First-principles data

Calculations on Fe6 Ga1 Sn1 [P-6m2] with optB88-vdW yield a net magnetic moment of 1.7 μB per atom.